With ωB97M-V//r²SCAN+rVV10, we obtain for CF2 on NH2/H-terminated Si(100)-(2×1), one of each per dimer, with the NH2 groups all on one side of the dimer row (coverage 0.85 per nm², reacted: CHF2 (with H from the surface, on N)) (remark: not checked against measurements; other products may be lower) an adsorption energy with surface reaction, referenced to the gas-phase molecule (exothermic negative) of -2.73 eV.
Calculations on HBr on the bare NiAl(110) surface (coverage 1.08 per nm², reacted: split into Br (on Al and Ni) and H (on Ni), 1 Br-H bond opened) with vdW-DF2 (remark: the same calculation in r2SCAN+rVV10 missed its lab check; other products may be lower) yield an adsorption energy with surface reaction, referenced to the gas-phase molecule (exothermic negative) of -1.13 eV.
With r²SCAN+rVV10, we obtain for adsorbed CF3COOH on amorphous Al2O3 at an OH coverage of 7.2 groups per nm² (coverage 0.90 per nm², reacted: split into C2O2F3 (on Al) and H (on O), 1 O-H bond opened) (remark: not checked against measurements; one small patch, and a learned potential made the glass; the surface is metastable, as it has a lower form; other products may be lower) an adsorption energy with surface reaction, referenced to the gas-phase molecule (exothermic negative) of -1.76 eV.
With r²SCAN+rVV10, we obtain for HCl adsorbate on bixbyite Y2O3(111) bearing 9.3 F per nm² from fluorination (coverage 0.52 per nm², reacted: split into Cl (on Y) and H (on O), 1 Cl-H bond opened) (remark: not checked against measurements; one of several forms of this termination; other products may be lower) an adsorption energy with surface reaction, referenced to the gas-phase molecule (exothermic negative) of -1.70 eV.
With r²SCAN+rVV10, we obtain for SiH2Cl2/a-InGaZnO4, clean amorphous surface (coverage 0.86 per nm², reacted: split into SiH2Cl (on O and Zn) and Cl (on Ga), 1 Si-Cl bond opened) (remark: not checked against measurements; one small patch, and a learned potential made the glass; other products may be lower) an adsorption energy with surface reaction, referenced to the gas-phase molecule (exothermic negative) of -2.95 eV.
With r²SCAN+rVV10, we obtain for SiH2Cl2 adsorbed on bare Pd(111) (coverage 0.95 per nm², reacted: split into SiCl2 (on Pd) and 2 × H (on Pd), 2 Si-H bonds opened) (remark: this method missed its lab check) an adsorption energy with surface reaction, referenced to the gas-phase molecule (exothermic negative) of -3.44 eV.
Calculations on B2H6 adsorbed on bare Pt(111) (coverage 0.94 per nm², reacted: split into B2H3 (on Pt) and 3 × H (on Pt), 4 B-H bonds opened) with r²SCAN+rVV10 (remark: this method missed its lab check) yield an adsorption energy with surface reaction, referenced to the gas-phase molecule (exothermic negative) of -3.20 eV.
Calculations on TiBr4 on the bare RuAl(110) surface (coverage 1.00 per nm², reacted: split into TiBr3 (on Al and Ru) and Br (on Ru), 1 Br-Ti bond opened) with rev-vdW-DF2 (remark: the same calculation in r2SCAN+rVV10 missed its lab check; other products may be lower) yield an adsorption energy with surface reaction, referenced to the gas-phase molecule (exothermic negative) of -3.64 eV.